Computed values

compound & case & theory & remark & result \\
\hline
O vacancy with added N near the interface of nitrided SiO2 on the polar faces of 4H-SiC & 0.9 Å past interface 1 into nitrided amorphous SiO2 on the 4H-SiC(0001) Si face & HSE06 & one site in one model & net spin magnetic moment in charge state -1 0.00 μB; d_min of the N atom (bond to Si, q = -1) 1.634 angstrom; IAO charge of the N atom, charge state -1 -1.18 e \\
near-interface V_O–F complex for HfO2/SiO2 on Si(001) in model 2 & 0.0 Å inside the Si from interface 1, where its top (001) surface meets SiO2 & HSE06 & one site in one model & net spin magnetic moment in charge state 0 1 μB; d_min of the F atom (bond to Si, q = 0) 1.612 angstrom; IAO charge of the F atom, charge state 0 -0.54 e; largest local magnetic moment by Hirshfeld analysis, on Si, charge state 0 0.46 μB \\
interstitial H near the interface of Al2O3 on cation-terminated In0.5Ga0.5As(001) & 0.1 Å into the amorphous Al2O3 from interface 1, the upper cation-terminated (001) face of In0.5Ga0.5As against Al2O3, bonded to 1 O at charge +1, bonded to 1 O at charge -1 & HSE06 & one site in one model; its depth differs with its charge & net spin magnetic moment in charge state +1 0.00 μB; d_min of the H atom (bond to O, q = +1) 0.994 angstrom; IAO charge of the H atom, charge state +1 0.37 e \\
Si dangling bond (backed by two O and one Si) with P in place of the Si near the interface of SiO2 on Si(111) & depth in a-SiO2 = 1.4 Å, relative to interface 1 & HSE06 & one site in one model & net spin magnetic moment in charge state 0 0.00 μB; d_min of the P atom (bond to O, q = 0) 1.639 angstrom; IAO charge of the P atom, charge state 0 0.85 e \\
free-standing graphene with a 16-atom hole (four rings, fused as in pyrene) whose 10 rim atoms each carry one F & 122 sheet atoms per periodic cell & r2SCAN+rVV10 & the spin state depends on the k-mesh & total spin moment Ms 0.18 μB \\
one Se atom on free-standing monolayer h-BN with a 21.8° tilt boundary of pentagons and heptagons, with B-B bonds & the relaxed defect's two sides differ, and one is called the upper, at the transition state for passing through & r2SCAN+rVV10 & bonds of the sheet break open & total spin moment Ms 0.00 μB \\
a Ga vacancy near the interface of pseudomorphic Al0.5Ga0.5N on GaN(0001) & 1.6 Å into the Al0.5Ga0.5N from interface 1, the Ga face, (0001), of GaN against Al0.5Ga0.5N, at a site bonded to 4 N & HSE06 & one site in one model; the defect moves or rebonds away from this site & net spin magnetic moment in charge state +3 0.00 μB; shortest N–N internuclear distance across the vacancy with defect charge q = +3 1.27 angstrom \\
N_O defect near the interface between amorphous Al2O3 and the amorphous InGa3Zn2O8 beneath it & site with 2 Ga and 1 In neighbors in amorphous InGa3Zn2O8, 1.1 Å away from interface 1 & HSE06 & one site in one model & net spin magnetic moment in charge state +3 2 μB; d_min of the N atom (bond to O, q = +3) 1.222 angstrom; IAO charge of the N atom, charge state +3 -0.10 e; largest local magnetic moment by Hirshfeld analysis, on N, charge state +3 1.04 μB \\
In_Si defect near the interface between amorphous SiO2 and the amorphous InGaZnO4 beneath it & at a depth of 5.5 Å in amorphous SiO2 from interface 1, 4-fold coordinated by O & HSE06 & one site in one model & net spin magnetic moment in charge state 0 1 μB; d_min of the In atom (bond to O, q = 0) 1.935 angstrom; IAO charge of the In atom, charge state 0 1.40 e; largest local magnetic moment by Hirshfeld analysis, on O, charge state 0 0.63 μB \\
interstitial H near the interface of GeO2 on Ge(110) & 0.9 Å into the amorphous GeO2 from interface 2, bonded to 1 O at charge +1, bonded to 1 O at charge -1 & HSE06 & one site in one model; the H stays a proton, with its electrons on the stack's own atoms & net spin magnetic moment in charge state 0 1 μB; d_min of the H atom (bond to O, q = 0) 0.975 angstrom; IAO charge of the H atom, charge state 0 0.39 e; largest local magnetic moment by Hirshfeld analysis, on Ge, charge state 0 0.41 μB \\
Si dangling bond back-bonded to three N atoms near the Si3N4/GaN(1-100) interface & depth in a-Si3N4 = 4.5 Å, relative to interface 1 & HSE06 & one site in one model & net spin magnetic moment in charge state +1 0.00 μB; d_min of the Si atom (bond to N, q = +1) 1.647 angstrom; IAO charge of the Si atom, charge state +1 1.49 e \\
interstitial hydrogen near the interface of a HfO2/SiO2 stack on Si0.75Ge0.25(001) strained to the Si lattice & located 1.4 Å into the amorphous SiO2 film from interface 1, the upper (001) Si0.75Ge0.25 surface, attached to 2 Si at charge +1 and to 1 Si at charge -1 & HSE06 & one site in one model; its depth differs with its charge & net spin magnetic moment in charge state +1 0.00 μB; d_min of the H atom (bond to Si, q = +1) 1.578 angstrom; IAO charge of the H atom, charge state +1 -0.17 e \\
interstitial O near the interface of HfO2 on GaN(0001) & 0.3 Å into the GaN from interface 1, the Ga face, (0001), of GaN against HfO2, bonded to 1 Ga + 1 N at charge 0, bonded to 1 Ga + 2 Hf at charge -2 & HSE06 & one site in one model; the defect moves or rebonds away from this site; its depth differs with its charge & net spin magnetic moment in charge state -2 0.00 μB; d_min of the O atom (bond to Ga, q = -2) 1.927 angstrom; IAO charge of the O atom, charge state -2 -0.77 e \\
near-interface V_Si in the Hf0.5Zr0.5O2/SiO2/Si(001) gate stack & in Si, 7.2 Å from interface 1 (upper Si(001) face in contact with SiO2), site coordinated by 4 Si & HSE06 & one site in one model & net spin magnetic moment in charge state -2 0.00 μB; shortest Si–Si internuclear distance across the vacancy with defect charge q = -2 2.61 angstrom \\
O vacancy with 2 Al occupying the place of 2 neighboring Hf in the interfacial region of amorphous HfO2 on amorphous SiO2 & depth in a-HfO2 = 1.2 Å, relative to interface 1 & HSE06 & one site in one model & net spin magnetic moment in charge state 0 0.00 μB \\
near-interfacial V_O defect with one H atom added, a-ZrO2 on a-Al2O3 & depth in a-Al2O3 = 5.2 Å, relative to interface 1 & HSE06 & one site in one model; its depth differs with its charge & net spin magnetic moment in charge state -1 0.00 μB; d_min of the H atom (bond to Al, q = -1) 1.579 angstrom; IAO charge of the H atom, charge state -1 -0.22 e \\
Ge on Si's site near the interface of SiO2 on Si0.75Ge0.25(001) strained to Si & 5.8 Å into the amorphous SiO2 from interface 1, at a site bonded to 4 O & HSE06 & one site in one model & net spin magnetic moment in charge state 0 0.00 μB; d_min of the Ge atom (bond to O, q = 0) 1.725 angstrom; IAO charge of the Ge atom, charge state 0 1.72 e \\
V_O near the a-SiO2/1L-MoS2 interface & at a depth of 5.1 Å in amorphous SiO2 from interface 1, 2-fold coordinated by Si & HSE06+D3(BJ) & one site in one model & net spin magnetic moment in charge state +2 0.00 μB; shortest Si–Si internuclear distance across the vacancy with defect charge q = +2 3.20 angstrom \\
O_i near the SiO2/Al0.25Ga0.75N interface, both polar faces of Al0.25Ga0.75N & 2.4 Å into the Al0.25Ga0.75N from interface 2, the N face, (000-1), of Al0.25Ga0.75N against SiO2, bonded to 2 Al + 2 Ga at charge +2, bonded to 2 Al + 1 Ga at charge -2 & HSE06 & one site in one model & net spin magnetic moment in charge state -2 0.00 μB; d_min of the O atom (bond to Ga, q = -2) 1.818 angstrom; IAO charge of the O atom, charge state -2 -0.87 e \\
one Cl atom on a suspended h-BN monolayer with an SW defect & relaxed defect has out-of-plane asymmetry, one face labeled upper, at the transition state for passing through it & RPBE-D3(0) on r2SCAN+rVV10 geometries & bonds of the sheet break open; new bonds form within the sheet; the guest pulls one of the sheet's atoms from its place; the atom heals the defect & total spin moment Ms 1 μB \\
As on Ga's site near the interface of HfO2 on GaAs(110) & 7.1 Å into the GaAs from interface 2, the lower (110) face of GaAs against HfO2, at a site bonded to 4 As & HSE06 & one site in one model & net spin magnetic moment in charge state -2 0.00 μB; d_min of the As atom (bond to Ga, q = -2) 2.459 angstrom; IAO charge of the As atom, charge state -2 0.04 e \\
Mg on Ga's site with added H near the interface of amorphous Al2O3 on β-Ga2O3(-201) & β-Ga2O3, 2.2 Å from interface 1 & HSE06 & one site in one model; its depth differs with its charge & net spin magnetic moment in charge state 0 0.00 μB \\
near-interface V_Ga, fully strained (pseudomorphic) In0.5Ga0.5As on InP(001) & 5.2 Å inside the In0.5Ga0.5As layer from interface no. 1, 4-fold As coordination & HSE06 & one site in one model; a broken-symmetry spin state & net spin magnetic moment in charge state -1 0.00 μB; shortest As–As internuclear distance across the vacancy with defect charge q = -1 3.48 angstrom; largest local magnetic moment by Hirshfeld analysis, on As, charge state -1 0.46 μB \\
interstitial Na near the interface of SiO2 on Si3N4 & 4.4 Å into the amorphous Si3N4 from interface 2, bonded to 4 N at charge +1, bonded to 4 N at charge -1 & HSE06 & one site in one model & net spin magnetic moment in charge state 0 1 μB; d_min of the Na atom (bond to N, q = 0) 2.280 angstrom; IAO charge of the Na atom, charge state 0 0.81 e; largest local magnetic moment by Hirshfeld analysis, on Si, charge state 0 0.29 μB \\